According to PBEsol, Sc3SbTe2 (R-3m) has a formation energy of -1.18 eV per atom.
According to the study of adsorption in HSE06+D4 (starting from r²SCAN's structures), a (10-10)-oriented surface of delta′-niobium nitride has an adsorption energy of H by HSE06+D4 of -1.11 eV, an adsorption energy of S by HSE06+D4 of -3.18 eV and an adsorption energy of H less that of S by HSE06+D4 of 2.07 eV.
At the r2SCAN level, a (10-12)-oriented surface of Hf4C3As (P63/mmc, No. 194) shows a surface energy of 2.31 J/m².
According to r2SCAN, a (10-11)-oriented surface of LaPd6As4 (P-6m2, No. 187) has a surface energy of 0.86 J/m².
At the r2SCAN level, TiTaN (P3m1, No. 156) shows a surface energy of the lowest termination of the easiest face at the N-rich limit of 2.99 J/m² and a work function of the lowest termination of the easiest face at the N-rich limit of 3.43 eV.
At the r²SCAN+rVV10 level, Sr2LaN2 (R-3m, No. 166) shows a barrier to sliding of 0.58 meV/Å² and a barrier to sliding, at the harder gap if there are two of 0.58 meV/Å².
At the G0W0 with the Bethe-Salpeter equation (from r²SCAN) level, Y2Si3O3N4 (P21, No. 4) (remark: estimated for the indirect exciton, with the direct one at 5.21 eV) shows a calculated optical gap by G0W0 and the Bethe-Salpeter equation of 4.68 eV.
According to r2SCAN, ScRh3P (I4mm) has a volume of 15.5 Å³ per atom.
According to r2SCAN, BaPb2Bi2 (R-3m, No. 166) has a shear modulus of 15 GPa and a Young's modulus of 39 GPa.
At the r2SCAN level, Cd31MnO16Te16 (C2) shows a formation energy of -0.80 eV per atom.
At the r²SCAN+rVV10 level, a (001)-oriented surface of Ag2Al2TeSe3 (C2, No. 5) shows a semilocal electron affinity of 4.08 eV and a semilocal ionisation energy of 5.76 eV.
According to r2SCAN, Ba6Ga2O8(O2) (I4/m) has a net magnetic moment of 0.00 μB per atom.